First-principles data

With r2SCAN+rVV10, we obtain for the reaction Si-O + H2 → Si-H + H-O of one molecule with one Si-O bond in amorphous Si4O5N2 (at one 1.65 Å bond picked for a low transition state and for a low product, with the attacked Si bonded to 2 O and 2 N, and the leaving O to 2 Si at an angle of 91° to the bond, in the product) (remark: a learned potential made the glass) a distance from the attacked Si to the leaving O of 2.37 Å, a distance from the attacked Si to the molecule's attacking H of 1.46 Å, a distance from the molecule's attacking H to the transferred H of 3.12 Å and a distance from the leaving O to the transferred H of 0.97 Å.
With r2SCAN+rVV10, we obtain for the reaction Si-O + HCl → Si-Cl + H-O of one molecule with one Si-O bond in SiO2 (amorphous, densified) (product of attack on Si with 4 O ligands, at one bond of length 1.65 Å selected for a low TS, leaving O attached to 2 Si at 116° relative to the bond) (remark: the glass is a bond-switching model) a distance from the attacked Si to the leaving O of 3.41 Å, a distance from the attacked Si to the molecule's Cl of 2.01 Å, a distance from the molecule's Cl to the transferred H of 3.59 Å and a distance from the leaving O to the transferred H of 0.97 Å.
Calculations on the reaction Si-O + HBr → Si-Br + H-O of one molecule with one Si-O bond in SiO2 glass with six Si atoms per OH group (represented by Si36O75H6) (one site picked for a low TS, d(Si–O) = 1.64 Å, CN(attacked Si) = 4 O, CN(leaving O) = 2 Si, θ(Si–O–Si) = 125°, pre-reactive complex) with r2SCAN+rVV10 (remark: the glass is a bond-switching model) yield a distance from the attacked Si to the leaving O of 1.64 Å, a distance from the attacked Si to the molecule's Br of 3.68 Å, a distance from the molecule's Br to the transferred H of 1.43 Å and a distance from the leaving O to the transferred H of 4.05 Å.
Calculations on the reaction Si-O + HCl → Si-Cl + H-O of one molecule with one Si-O bond in amorphous-phase Zn2SiO4 (product, representative 1.61 Å bond, attacked Si with 4 O neighbours, leaving O with 1 Si + 2 Zn neighbours at 108° and 143° to the bond) with r2SCAN+rVV10 (remark: a learned potential made the glass; other bonds change too; the molecule falls apart with no barrier; the attacked bond doesn't fully break) yield a distance from the attacked Si to the leaving O of 1.68 Å, a distance from the attacked Si to the molecule's Cl of 2.72 Å, a distance from the molecule's Cl to the transferred H of 3.68 Å and a distance from the leaving O to the transferred H of 0.97 Å.
With r2SCAN+rVV10, we obtain for the reaction Si-O + HBr → Si-Br + H-O of one molecule with one Si-O bond in BPSG with an atomic ratio B:P:Si = 3:2:14 (modeled as Si28B6P4O75) (in the reactant complex for cleavage of one typical Si–O bond (length 1.62 Å, Si–O–Si angle 142°, Si center bound to 4 O, departing O to 2 Si)) (remark: the glass is a bond-switching model) a distance from the attacked Si to the leaving O of 1.62 Å, a distance from the attacked Si to the molecule's Br of 4.36 Å, a distance from the molecule's Br to the transferred H of 1.49 Å and a distance from the leaving O to the transferred H of 4.20 Å.
Calculations on the reaction Si-O + NH3 → Si-NH2 + H-O of one molecule with one Si-O bond in amorphous HfSiO4 (at one 1.59 Å bond picked as typical, with the attacked Si bonded to 4 O, and the leaving O to 1 Si and 1 Hf at an angle of 157° to the bond, in the product) with r2SCAN+rVV10 (remark: a learned potential made the glass; other bonds change too; the attacked bond doesn't fully break) yield a distance from the attacked Si to the leaving O of 1.86 Å, a distance from the attacked Si to the molecule's N of 1.88 Å, a distance from the molecule's N to the transferred H of 3.25 Å and a distance from the leaving O to the transferred H of 0.97 Å.